DFT results

1. Rh3Si4 in Pnma, (211) surface: r2SCAN meta-GGA work function Φ 4.8 eV